Calculated properties

an interstitial O₂ molecule in a-InZnO with In:Zn = 2:1 (site: beside a void, form at q = 0: triplet O₂, metal bonds: none on either O, EC − EF = 0 eV, reference: O₂(g)) was studied in DFT (r2SCAN) (remark: a learned potential made the glass; not checked against measurements, and a related check on crystals missed; without dispersion; one site in one model; in a larger cell the conduction band may take its electrons), where its formation energy (charge -2) equals 0.13 eV.
Within r²SCAN + SOC, Rh₃Ti (Pm3̄m, No. 221) (relaxed using the r2SCAN functional) is found to have a ballistic conductance per area (across the (001) plane) of 1.05 ×10¹⁵ S/m², a ballistic conductance per area (across the (110) plane) of 1.03 ×10¹⁵ S/m² and a ballistic conductance per area (across the (111) plane) of 1.06 ×10¹⁵ S/m².
the gas-phase insertion TaBr5 + SiH2 → Ta(SiH2Br)Br4 was studied in collision theory for hard spheres 5 Å across (remark: not checked against measurements; no saddle was found, and the real rate may be far lower; may be far slower at low pressure), where its log10 of an upper bound on the rate constant in cm³ molecule⁻¹ s⁻¹ (100 °C, high-pressure limit) equals -9.4, its log10 of an upper bound on the rate constant in cm³ molecule⁻¹ s⁻¹ (200 °C, high-pressure limit) equals -9.3, its log10 of an upper bound on the rate constant in cm³ molecule⁻¹ s⁻¹ (300 °C, high-pressure limit) equals -9.3 and its log10 of an upper bound on the rate constant in cm³ molecule⁻¹ s⁻¹ (400 °C, high-pressure limit) equals -9.3.
Within r²SCAN+rVV10 on rescaled r²SCAN geometries, Fᵢ diffusion in CoSi (P2₁3, No. 198) (remark: not checked against measurements) is found to have a migration barrier for diffusion in three dimensions (without zero-point energy) of 0.64 eV and a migration barrier for diffusion in three dimensions (with zero-point energy from r2SCAN) of 0.61 eV.
Within ωB97M-V/SMD//B3LYP-D4, the aqueous cleavage of the B-O bond of [B(OH)2F-OSiH3]⁻ (a cluster model of borosilicate glass) by acid hydrolysis with H3O⁺ (3 further explicit waters, etchant at 1 mol/L, dissociative path) (remark: this method missed its lab check) is found to have a Gibbs energy of the reactant complex relative to the separated reactants (25 °C) of -9.4 kJ/mol, a Gibbs energy of the first transition state relative to the separated reactants (B-O breaks, 25 °C) of 23.1 kJ/mol, a Gibbs energy of the intermediate relative to the separated reactants (with the bond broken and nothing in its place, 25 °C) of 2.2 kJ/mol, a Gibbs energy of the second transition state relative to the separated reactants (B-O forms, 25 °C) of 21.7 kJ/mol and a Gibbs energy of the product complex relative to the separated reactants (25 °C) of 5.1 kJ/mol.
The reaction Si-O + NH3 → Si-NH2 + H-O of one molecule with one Si-O bond in Si₄O₅N₂ with an amorphous structure (attack on Si bonded to 2 O and 2 N, cleaving one 1.65 Å bond to O that bridges 2 Si at 91°, site chosen for low TS energy) was studied in transition-state theory on r²SCAN+rVV10 (remark: not checked against measurements; a learned potential made the glass; no tunnelling or back reaction), where its log10 of the prefactor in s⁻¹ (including the zero-point term, 900 °C) equals 13.7.
Within r²SCAN on r²SCAN+rVV10 geometries, a surface W atom (bonded to 10 W, and to 2 C of the adsorbate; 0.2 Å above the adsorbate-free surface's top heavy atom) beside the adsorbed product of the step Ru(dmbd)(CO)3 → Ru(dmbd)(CO)2* + CO* (dmbd = 2,3-dimethylbutadiene) on bare W(110) (coverage 0.88 per nm²) (remark: the product may have lower forms) is found to have a Bader charge of W (ground state) of 0.50 e and a Bader charge of W (with the core hole, counting its charge) of -0.08 e.
Within HSE06 on r²SCAN geometries, a Zn atom (bonded to 4 O; 3.43 Å from the defect) at interstitial H (charge -1; as H on metal; nearest metals Ga at 1.6 Å, Zn at 2.1 Å, Ga at 3.2 Å, Zn at 3.4 Å and In at 3.7 Å) in underdense amorphous InGaZnO₄ of density 4.75 g/cm³ (remark: such values missed their lab check; a learned potential made the glass; usually not the lowest form at this charge; the sign means little, as η is near 1) is found to have a quadrupole coupling C_Q of ⁶⁷Zn of 19.8 MHz.